First-principles data

Calculations on α-ZnC2O4·2H2O with r2SCAN+rVV10 yield an energy of formation of -1.2 eV/atom.
With HSE, we obtain for Ca3Ta4O13 (calcium tantalum oxide) (R3m) an energy of formation of -3.0 eV/atom.
With r²SCAN, we obtain for Li8Hf7N12 (lithium hafnium nitride) (C2/m) an energy of formation of -1.5 eV/atom.
Calculations on As7Li2Te12 (Cm) with r²SCAN yield an energy of formation of -0.1 eV/atom.